Simulation summary

formula & symmetry & theory & remark & density of states within about 0.2 eV of the Fermi energy [states/eV per atom] & Fermi-surface average of vF [10⁵ m/s] & near-EF spin polarization [%] & largest on-site spin moment [μ_B] \\
\hline
Hg2 Pr1 & P6/mmm & GGA-PBE & not the ground state & 1.908 & 1.596 & 78.53 & 2.254 \\